When Ge-N scission by HF$_{2}$⁻ at an oxidized Ge nitride surface (aqueous, cluster model GeF$_{3}$-NH$_{2}$) (3 extra explicit H2O, [etchant] = 1 M, associative pathway) is calculated with ωB97M-V/SMD//B3LYP-D4 (remark: this method missed its lab check; no saddle was found, so a constrained structure stands in for it), the electronic energy change from the separated reactants to the first transition state (forming the Ge-O bond) is -28.8 kJ/mol.
We ran ωB97M-V/SMD//B3LYP-D4 on the aqueous cleavage of the Si-Si bond of Si(SiH3)F2-SiH3 (a cluster model of silicon) by F⁻ (1 further explicit water, etchant at 1 mol/L, associative path) (remark: this method missed its lab check; no saddle was found, so a constrained structure stands in for it; with so few waters the separated reactants lie too high, so the etchant seems too reactive) and found that its electronic energy change from the separated reactants to the first transition state (forming the Si-F bond) is -15.6 kJ/mol, its electronic energy of the second transition state (Si–Si bond breaking) with respect to the isolated reactants is -36.4 kJ/mol and its relative electronic energy of TS3 (Si-O bond formation with one H transfer) vs. separated reactants is -32.4 kJ/mol.
When the aqueous cleavage of the Ge-Ge bond of GeH3-GeH3 (a cluster model of germanium) by NH2O⁻ (explicit solvation by 3 extra waters, 1 molar etchant, direct channel, not via an adduct) is calculated with ωB97M-V/SMD//B3LYP-D4 (remark: this method missed its lab check; the vibrations don't confirm a saddle), the electronic energy of the first transition state relative to the separated reactants (Ge-O forms and Ge-Ge breaks) is 27.1 kJ/mol.
We ran ωB97M-V/SMD//B3LYP-D4 on the H$_{2}$O$_{2}$-induced oxidation in water of the In–P linkage in an In(OH)$_{2}$(H$_{2}$O)–PH$_{2}$ cluster representing InP (multistep oxidation in 1 M etchant with 2 extra explicit solvent waters) (remark: this method missed its lab check; probably too high, as this functional overestimates saddles with a long O-O bond; includes the metal's uptake of water; the metal may hold too few waters) and found that its electronic energy of the first transition state relative to the separated reactants (P-O forms, O-O breaks and H transfer) is 70.4 kJ/mol.